Simulation summary

Within HSE06, a (010) slab of monoclinic Ge4 S2 Se1 Te1 (space group No. 11) (7.8-Å-thick slab) is found to have an ionization energy of 5.0 eV. Ru2CoNi3 (space group P3m1) was studied in PET-OMat-S (machine-learned potential) (remark: without LO-TO splitting), where its highest zone-center phonon equals 282 cm⁻¹. Within PBEsol, monoclinic Au2 Ge2 Rh2 S1 Se7 (space group No. 8) is found to have a formation energy of -0.3 eV per atom. Within r²SCAN, P substituting for Se (site 3 of 7) in Zn8SSe7 (space group P3m1) (1 in 21) is found to have a substitution energy of 2.1 eV.